Computed values

Compound & System & Theory & Remark & Position of the +4/+3 defect level above the bixbyite In$_2$O$_3$ valence band maximum [eV] & Position of the +3/+2 defect level above the bixbyite In$_2$O$_3$ valence band maximum [eV] \\
\hline
substitutional N at the O site with added H near the interface between amorphous Al$_2$O$_3$ and bixbyite In$_2$O$_3$(001) & 2.5 Å away from interface 1, within the bixbyite In$_2$O$_3$ & HSE06 & one site in one model; a metastable level; the passivant doesn't stay bonded at the defect; this method missed its lab check & 1.34 & 1.54 \\